Computed values

Mg5Se4Te (I4/m, No. 87) | GLLB-SC (remark: doubtful) | effective mass of electrons: 0.32 m_e
C14H8S6 (P21/c, No. 14) | r²SCAN+D4 | effective mass of electrons: 2.47 m_e
CaB2O4 (Cccm) | hybrid DFT (HSE06) | effective mass of electrons: 1.02 m_e
Kr (Fm-3m) | LDA+SOC (remark: doubtful: the result may owe much to the strain of another method's geometry) | effective mass of electrons: 0.52 m_e; vs experimental value: Kr (solid, Fm-3m): electron mass = 0.5 m_e (from Wannier series of methyl iodide impurity, impurity absorption spectra)
CuV2O6 (P-1), -2% uniaxial strain along [001] | DFT (r2SCAN) (remark: doubtful) | effective mass of electrons: 3.40 m_e
BeHg2Te3 (Cmc21) | mBJ | effective mass of electrons: 0.11 m_e
He (Fm-3m, No. 225) | TPSS | effective mass of electrons: 1.19 m_e
CsMg4SbAs2 (P4/mmm) | hybrid DFT (HSE06) (remark: doubtful) | effective mass of electrons: 0.22 m_e
Na5HCl4 (I4/mmm, No. 139) | DFT-PBEsol | effective mass of electrons: 0.41 m_e
Zn6Hg2S6TeSe (Imm2, No. 44), (001) biaxial strain, ε = +0.8% | DFT (r2SCAN) | effective mass of electrons: 0.13 m_e
LiCaCl3 (Cmc21, No. 36) | rev-vdW-DF2 | effective mass of electrons: 0.56 m_e
Ba2AcLaO4I2 (Cm, No. 8) | DFT (r2SCAN) (remark: doubtful) | effective mass of electrons: 0.52 m_e
NaAlSe2 (I-42d, No. 122), [110] axis strained uniaxially by +0.8% | DFT-PBEsol | effective mass of electrons: 0.21 m_e
In2Ga2SSe3 (Pm, No. 6), (001) biaxial strain, ε = -3.6% | rev-vdW-DF2 | effective mass of electrons: 0.15 m_e
In2ScAl2N5 (I-4m2, No. 119), in the In2GaAl2N5 lattice | DFT-PBEsol | effective mass of electrons: 0.23 m_e
InB6Sb7 (R3, No. 146) | DFT (r2SCAN) | effective mass of electrons: 0.32 m_e
Mg3P2O8 (Cmce, No. 64), (001) biaxial strain, ε = -2% | DFT-PBEsol | effective mass of electrons: 0.44 m_e
half-Heusler TiNiGe, [111] axis strained uniaxially by +1.6% | DFT-PBEsol | effective mass of electrons: 0.89 m_e
In3Ga5P5As3 (Pmm2) | MVS | effective mass of electrons: 0.31 m_e
C6H10N4O (P-1, No. 2) | vdW-DF3-opt2 | effective mass of electrons: 2.63 m_e
Bi2S2Se (R-3m, No. 166) | rMS-RPBEl | effective mass of electrons: 0.19 m_e
Na2InGaSe4 (Amm2) | sX-LDA | effective mass of electrons: 0.18 m_e
CsICl6 (R-3, No. 148), (0001) biaxial strain, ε = -4.5% | PBEsol+D3(BJ) | effective mass of electrons: 1.04 m_e
Rb2TaNbO6 (Imm2, No. 44), shear strain of +1.12% between the [010] and [100] directions | hybrid DFT (HSE06) | effective mass of electrons: 0.56 m_e
H4Hg2N2BrCl (Pmm2, No. 25), (001) biaxial strain, ε = -2.4% | hybrid DFT (HSE06) | effective mass of electrons: 0.49 m_e
CdHgZn3Te5 (R3m) | DFT (LDA) | effective mass of electrons: 0.04 m_e
NiAs-type MgTe (P63/mmc, No. 194), (0001) biaxial strain, ε = +4.5% | DFT-PBEsol | effective mass of electrons: 0.28 m_e
orthopyroxene MgGeO3, (001) biaxial strain, ε = -2.25% | DFT-PBEsol | effective mass of electrons: 0.37 m_e
SnS2O8 (C2/m) | DFT (r2SCAN) | effective mass of electrons: 0.76 m_e
SnI3F (Pnma, No. 62), 4.5 GPa | r²SCAN+SOC | effective mass of electrons: 0.37 m_e
XeC2O4F2 (C2/m, No. 12), (100) biaxial strain, ε = -3% | rVV10 | effective mass of electrons: 2.42 m_e
C16H8Te3 (P212121, No. 19) | rVV10 | effective mass of electrons: 3.73 m_e